First-principles data

Q: What does rev-vdW-DF2 give for gaseous Nb2Cl6O2, the dimer of NbOCl3 (from the crystal with space group P-421m, 4 formula units per primitive cell)?
A: The dipole moment is 3.43 D and the lowest harmonic wavenumber is 24 cm-1.

Task: estimate the r²SCAN+rVV10 result for a full inhibitor layer of 2,2,6,6-tetramethyl-3,5-heptanedione (enol) (bound by Hthd + OH* → C11H19O2* + H2O) on a-HfO<sub>2</sub> slab with 6.7 surface OH per nm² (1.19 nm² periodic slab, molecular surface concentration 1.7 nm⁻²) (remark: one patch of a glass that a learned potential made).
Answer: mean length of the O-Hf bonds to the surface 2.19 Å, mean Bader charge of a molecule's largest adsorbed fragment -0.74 e and change in the cell's dipole moment from the uninhibited surface (positive if its positive end points outward) 0.80 e Å

Q: What does r²SCAN+rVV10 give for tetrakis(ethylmethylamido)hafnium adsorbed on a full inhibitor layer of (dimethylamino)trimethylsilane (bound by SiMe3(NMe2) + H* → SiC3H9* + C2H7N; 2.8 per nm²), less one molecule per cell, on a-SiO<sub>2</sub> slab with 4.1 surface OH per nm² (1.45 nm² of surface per supercell) (remark: one patch of a glass that a learned potential made; the slab has a lower form)?
A: The shortest distance from the molecule's H to the surface's Si is 3.05 Å, the height of the precursor's Hf above the undisturbed layer's top heavy atom is 2.3 Å and the net Bader charge of the adsorbed molecule is 0.01 e.

Q: What does r²SCAN+rVV10 give for an N atom (bonded to 3 C; one of 2 alike) of gaseous 1,3-dimethylimidazol-2-ylidene (IMe) (isolated molecule)?
A: The shortest bond length N-C is 1.36 Å and the longest bond length N-C is 1.45 Å.